Simulation summary

formula, symmetry, system, functional, remark, result
chalcopyrite CuInS2, I-42d, -1% biaxial strain in the (100) plane, PET-OMat-S (machine-learned potential), -, E_strained − E_unstrained 0.956 meV atom⁻¹; average in-plane stress (tensile positive) -0.694 GPa
Fe3NiB4, Pmn2_1, biaxially strained by +0.75% in the (100) plane, SevenNet-0 (machine-learned potential), -, E_strained − E_unstrained 0.573 meV atom⁻¹; average in-plane stress (tensile positive) 1.543 GPa
ordered Cd0.2Zn0.8S, R3m, +1.5% uniaxial deformation along [0001], Stillinger-Weber (force field), -, E_strained − E_unstrained 1.170 meV atom⁻¹; stress along the uniaxial loading direction (positive for tension) 1.171 GPa
lithium zinc niobate (LiZnNbO4), P4_122, biaxially strained by +1% in the (100) plane, SevenNet-0 (machine-learned potential), -, E_strained − E_unstrained 1.291 meV atom⁻¹; average in-plane stress (tensile positive) 1.770 GPa
Zn2SnGeO6, R3, biaxially strained by +1.5% in the (10-10) plane, rigid-ion Morse (force field), -, E_strained − E_unstrained 5.556 meV atom⁻¹; average in-plane stress (tensile positive) 5.688 GPa
Ba3Ti2SnO9, P4/mmm, "(100) in-plane biaxial strain of +2.4%, no out-of-plane cell relaxation", SevenNet-l3i5 (machine-learned potential), -, E_strained − E_unstrained 16.64 meV atom⁻¹; average in-plane stress (tensile positive) 7.658 GPa
Ti3Hf2C2N3, Imm2, biaxially strained by -1% in the (001) plane, MACE-MPA-0 (machine-learned potential), -, E_strained − E_unstrained 4.062 meV atom⁻¹; average in-plane stress (tensile positive) -6.165 GPa
Nb2S2TeSe, R3m, biaxially strained by +0.75% in the (0001) plane, PBE+D3(BJ), doubtful, E_strained − E_unstrained 1.191 meV atom⁻¹
TiWO5, Amm2, +2.4% biaxial strain in the (001) plane, vdW-DF-C09, -, E_strained − E_unstrained 24.59 meV atom⁻¹; average in-plane stress (tensile positive) 12.14 GPa
KNbO3, Pm-3m, +2.4% uniaxial strain along [111], PBEsol, -, E_strained − E_unstrained 5.264 meV atom⁻¹; stress along the uniaxial loading direction (positive for tension) 5.747 GPa
Pt4PbBi2Sb, Pmm2, biaxially strained by -1.5% in the (001) plane, SevenNet-l3i5 (machine-learned potential), -, E_strained − E_unstrained 4.098 meV atom⁻¹; average in-plane stress (tensile positive) -1.941 GPa
ordered InP0.4As0.6, Imm2, biaxially strained by -0.75% in the (010) plane, LDA, -, E_strained − E_unstrained 1.125 meV atom⁻¹; average in-plane stress (tensile positive) -0.915 GPa
AgInAsCl, I2_12_12_1, biaxially strained by -2% in the (001) plane, optB88-vdW, -, E_strained − E_unstrained 2.172 meV atom⁻¹; average in-plane stress (tensile positive) -0.630 GPa
W2MoS3Se3, -, "nanosheet, biaxially strained in plane by +1%", PBE, -, E_strained − E_unstrained 2.604 meV atom⁻¹; mean in-plane 2D stress (positive = tensile) 1.479 N/m
BST50 (BaSrTi2O6), Pm, biaxially strained by +1.6% in the (100) plane, rigid-ion Morse (force field), doubtful, E_strained − E_unstrained 4.277 meV atom⁻¹; average in-plane stress (tensile positive) 3.349 GPa
SiO2, P6222, +3.6% shear strain between [0001] and [11-20], CHGNet 0.3.0 (machine-learned potential), -, E_strained − E_unstrained 1.417 meV atom⁻¹; stress in shear 1.131 GPa
PbSnSTe, Pmm2, biaxially strained by +1% in the (001) plane, r2SCAN, -, E_strained − E_unstrained 1.527 meV atom⁻¹; average in-plane stress (tensile positive) 0.800 GPa
BaSrZr2O6, Amm2, biaxially strained by -3% in the (010) plane, PBE, doubtful, E_strained − E_unstrained 26.77 meV atom⁻¹
BiCuSeO, P4/nmm, biaxially strained by -2% in the (110) plane, PBEsol, -, E_strained − E_unstrained 6.518 meV atom⁻¹; average in-plane stress (tensile positive) -3.034 GPa
NaLiNb2O6, R3, "uniaxial ε_[0001] = +3%, ε⊥ = 0", SevenNet-0 (machine-learned potential), -, E_strained − E_unstrained 5.379 meV atom⁻¹; stress along the uniaxial loading direction (positive for tension) 4.659 GPa
t-zirconia, -, "uniaxial ε_[110] = +3%, ε⊥ = 0", PBEsol, -, E_strained − E_unstrained 13.36 meV atom⁻¹; stress along the uniaxial loading direction (positive for tension) 13.11 GPa
B20 RuGe, -, biaxially strained by +2% in the (111) plane, PBEsol, -, E_strained − E_unstrained 13.39 meV atom⁻¹; average in-plane stress (tensile positive) 7.406 GPa
zinc-blende Si0.5Ge0.5, F-43m, biaxially strained by +3.6% in the (110) plane, PBE, -, E_strained − E_unstrained 29.28 meV atom⁻¹; average in-plane stress (tensile positive) 5.573 GPa
spinel cobalt chromite, Fd-3m, biaxially strained by -1.6% in the (001) plane, MACE-MPA-0 (machine-learned potential), -, E_strained − E_unstrained 3.901 meV atom⁻¹; average in-plane stress (tensile positive) -3.667 GPa